Co₂NbSi₂ (space group I4/mmm, no. 139), (100) in-plane biaxial strain of +2.4%, no out-of-plane cell relaxation / r2SCAN / lowest zone-center optical phonon frequency (negative if imaginary) 128.3 cm⁻¹